Simulation summary

## rhombohedral Ga4AlAs4Sb [R3m], Sn substituting for Al, 1 in 4
GGA-PBEsol results
remark: doubtful
energy of substitution: 1.23 eV

## WMoSeTe3, S substituting for Te (site 1 of 3) in a sheet, 1 in 18
r²SCAN results
energy of substitution: -1.18 eV

## hexagonal Ba5InAl5 [P-6m2], Sn substituting for Al (4-fold site), 1 in 15
MACE-MPA-0 (machine-learned potential) results
energy of substitution: -0.45 eV

## orthorhombic ZrTiTa2N4 [Pmm2], Hf substituting for Ti, 1 in 4
BEEF-vdW results
remark: doubtful: it includes the strain energy of another functional's geometry
energy of substitution: -0.24 eV

## monoclinic CsRbTe3 [Cc], Se substituting for Te (5-fold site), 1 in 18
GGA-PBEsol results
energy of substitution: 0.11 eV

## rhombohedral HfGe5N8 [R-3m], P substituting for N (next to 4 Ge), 1 in 16
MACE-MPA-0+D3(BJ) (machine-learned potential) results
energy of substitution: 1.85 eV

## Rh4CuAl3 [Pmmm], Co substituting for Rh (next to 8 Al and 6 Rh), 1 in 16
HSE06 results
energy of substitution: 2.01 eV

## monoclinic Y6AuAg5 [P2/m], Zn substituting for Au, 1 in 4
r²SCAN results
energy of substitution: 1.11 eV

## orthorhombic SrMg2Pd [Cmcm], La substituting for Sr, 1 in 8
r²SCAN results
energy of substitution: -0.24 eV

## CaGe2O5 [Pbam], Fe substituting for Ge (6-fold site), 1 in 8
GGA-PBEsol results
remark: doubtful
energy of substitution: 1.44 eV

## β-Ti3Au [Pm-3n], Ta substituting for Au, 1 in 8
GGA-PBEsol results
energy of substitution: 2.16 eV

## β-HgS, Au substituting for Hg, 1 in 27
r2SCAN+D3(BJ) results
energy of substitution: 1.32 eV

## monoclinic Al2B3As3Sb2 [C2], Ga substituting for Al (site 2 of 2), 1 in 10
GGA-PBEsol results
remark: doubtful: it relaxed to a cell whose proportions differ from the given one's by over 8%
energy of substitution: 0.00 eV

## monoclinic ScIn2N3 [Cc], Mg substituting for In (site 2 of 2), 1 in 12
HSE06 results
remark: doubtful: it includes the strain energy of another functional's geometry
energy of substitution: 0.63 eV

## orthorhombic Pb4S2SeTe [Pmm2], Bi substituting for Te, 1 in 4
GGA-PBEsol results
remark: doubtful
energy of substitution: 1.25 eV

## Zn2SSe [Cm], Cl substituting for S (site 1 of 3), 1 in 9
r2SCAN+SOC results
remark: doubtful: it includes the strain energy of another functional's geometry
energy of substitution: 1.81 eV

## orthorhombic La4GaSn3 [Pmm2], Zn substituting for Sn (site 2 of 3), 1 in 12
WC results
remark: doubtful: it includes the strain energy of another functional's geometry
energy of substitution: 1.74 eV

## hexagonal LaAuSb [P63/mmc], As substituting for Sb, 1 in 12
r²SCAN results
energy of substitution: -0.02 eV

## rhombohedral HfZrTi2N4 [R-3m], Nb substituting for Hf, 1 in 4
HSE06 results
remark: doubtful: it includes the strain energy of another functional's geometry
energy of substitution: 1.23 eV

## tetragonal TiTaMo2 [P4/mmm], vanadium substituting for Ta, 1 in 8
GGA-PBEsol results
energy of substitution: 0.25 eV

## tetragonal Y8Ge5Sn [I-4], Sb substituting for Ge (site 1 of 2), 1 in 10
vdW-DF2 results
energy of substitution: -0.09 eV

## monoclinic KLaGeSe4 [P21], Br substituting for Se (site 4 of 4), 1 in 16
r²SCAN results
energy of substitution: 0.46 eV

## MoSi2-type Ti2Pd, Nb substituting for Ti, 1 in 18
r²SCAN results
energy of substitution: 0.57 eV

## Mg9LaSc2 [C2/m], Zr substituting for Sc, 1 in 6
r2SCAN+D3(BJ) results
remark: doubtful: it includes the strain energy of another functional's geometry
energy of substitution: 0.51 eV